First-principles data

BiSrBSe4 (space group C2/m) by r2SCAN + SOC → hole-band spin splitting 0.00 meV, valence-band spin-splitting coefficient α 0.00 eV Å, conduction-band spin splitting Δc 0.00 meV, conduction-band spin-splitting coefficient α 0.00 eV Å
Ra3PoSe2 (space group P-3m1) by r2SCAN + SOC → hole-band spin splitting 0.00 meV, valence-band spin-splitting coefficient α 0.00 eV Å, conduction-band spin splitting Δc 0.00 meV, conduction-band spin-splitting coefficient α 0.00 eV Å
SnAlAgS4 (space group I-4) by r2SCAN + SOC → hole-band spin splitting 23 meV, conduction-band spin splitting Δc 0.00 meV
C6H10Cl2Cu2N2O2 (space group C2/c) by r2SCAN + SOC → hole-band spin splitting 0.00 meV, valence-band spin-splitting coefficient α 0.00 eV Å, conduction-band spin splitting Δc 0.00 meV, conduction-band spin-splitting coefficient α 0.00 eV Å